First-principles data

Compound; Space group; Case; Functional; Remark; Result
non-crystalline In–Ga–Zn oxide with [In]:[Ga]:[Zn] = 2:3:1; -; O atom (bonded to 3 Ga at 1.86 to 2.09 Å), undefected host, quenched structure no. 7; LAK on r²SCAN geometries; "such values missed their lab check; a learned potential made the glass"; C_Q (e²qQ/h) of ¹⁷O 3.91 MHz
MgO; Fm-3m; Li on Mg's site next to a vacancy of Mg, charge 0, spin 1/2, about C2v symmetry, nucleus: O with 1 O at 1.33 Å, 1 Li at 2.07 Å and 2 Mg at 2.32 Å, with the most spin, mean of 2 alike; DD-PBE0 on HSE06 geometries; -; "isotropic ¹⁷O hyperfine constant A_iso -54.0 MHz; ¹⁷O anisotropic HFCC A_aniso (A∥ = A_iso + 2A_aniso) -85.3 MHz; spin density integrated over the atom's Voronoi cell 0.478 electrons"
dissociation of SiBr3N(CH3)2* into SiBr2N(CH3)2* and Br* on the Si-terminated HfSi(210) surface (lattice parameters b < c < a); -; -; RPBE//rev-vdW-DF2; the saddle is mainly another motion than the bond's breaking; transition-state energy referenced to the vapour-phase reactant 0.55 eV
the reaction Ni(EtCp)* → Ni* + (EtCp)* on Al-terminated NiAl(100); -; -; r²SCAN+rVV10//rev-vdW-DF2; this method puts whole depositions too far uphill; reaction energy at infinite separation of the adsorbed species 0.27 eV
CoTi; Pm-3m; neutral Ti vacancy, reconstructed, with one Co atom moved from its own site to a site of Ti, removed Ti referred to the pure element; r²SCAN+rVV10 on rescaled r²SCAN geometries; "not checked against measurements; run without spin, though r2SCAN and PBEsol would make the crystal ferromagnetic; the whole cell distorts around the lone vacancy, so it may depend much on the cell's size"; formation energy E_f 1.18 eV
zero-bias junction of FE ZrO2(001) (Pca2_1) with Ti-terminated TiN(111) on both sides; -; 8 cation planes thick, rock-salt TiN strained to fit the film, abrupt single-domain model, polarization counted from cubic fluorite, with 1/2 H added for each outermost cation at its top interface, polarized away from the top interface; spin-polarized r²SCAN+rVV10 on geometries relaxed without spin; "the same calculation in HSE06 missed its lab check; a band edge is near the Fermi level in r2SCAN+rVV10, so carriers may spill into the film; electrons in the film probably pin an interface's barrier"; "n-type Schottky barrier with polarisation pointing away from the interface 0.70 eV; Φn (P pointing toward the interface) 0.26 eV; depth of the valence-band maximum below the electrode Fermi level (P away from the interface) 3.73 eV; hole injection barrier at the electrode to which the polarization points 4.17 eV"
ZnInGaO4; R3m, No. 160; vanadium dopant on a Zn site, ordered approximant, net defect charge +3 e, 1×10²⁶ defects/m³, e-ph scattering omitted; PBEsol (partly with r²SCAN force constants) + T-matrix and Boltzmann transport; "the same calculation in r2SCAN missed its lab check on dopants that give free carriers; the defect's scattering is probably a little low; the real, disordered material conducts heat much less well"; "mean phonon-defect scattering rate τ⁻¹ at 0.5 THz from the force-constant perturbation VK alone 0.058 ns⁻¹; mean phonon-defect scattering rate τ⁻¹ at 1 THz from the force-constant perturbation VK alone 1.4 ns⁻¹"
substitutional cadmium at the Σ7 (321)[-111] symmetric tilt grain boundary of fcc Al; -; boundary decorated with one Cd atom per 0.30 nm², elongated along its normal at 0 K with the cross-section held fixed, bicrystal cell of 52 sites, smallest width 4.9 Å, interboundary distance 14 Å; DFT (r2SCAN); "not checked against measurements; usually a few % past an instability"; ideal strength in tension, taken as the highest normal stress 6.9 GPa
CCHCHCHCCHCHC(ads) on Pt(111); -; -; rev-vdW-DF2; this method missed its lab check; formation energy relative to CH4(g) and H2(g) 8.39 eV
NbSi2; P6222, No. 180; Pd in solid solution, chemical potentials bounded by the elemental phases or spontaneous vacancy formation, competing compounds not considered; optB86b-vdW on r²SCAN geometries; the same calculation in r2SCAN missed its lab check; "equilibrium activation energy for diffusion by the Si vacancy mechanism, relative to its most stable site (Nb-rich limit) 2.21 eV; Si-rich equilibrium activation enthalpy of diffusion via V_Si, with its most stable site as the zero of energy 3.78 eV"
reaction Al(N(CH3)2)Cl* → AlCl* + N(CH3)2* on Al/Cu-terminated η2-CuAl(001) (axes b < c < a); -; -; r²SCAN+rVV10//rev-vdW-DF2; the same calculation in rev-vdW-DF2 missed its lab check; forward activation barrier from the adsorbed reactant 1.59 eV
gaseous Ru(C2Me2)(CO)4; -; name: (2-butyne)tetracarbonylruthenium; G0W0@ωB97X-D3(BJ)//ωB97X-D3(BJ); not checked against measurements; "BE of occupied level 7 (levels counted from the highest, degeneracies grouped) 14.2 eV; BE of occupied level 8 (levels counted from the highest, degeneracies grouped) 14.5 eV; BE of occupied level 9 (levels counted from the highest, degeneracies grouped) 14.7 eV; BE of occupied level 10 (levels counted from the highest, degeneracies grouped) 14.9 eV; BE of occupied level 11 (levels counted from the highest, degeneracies grouped) 15.1 eV; BE of occupied level 12 (levels counted from the highest, degeneracies grouped) 15.6 eV"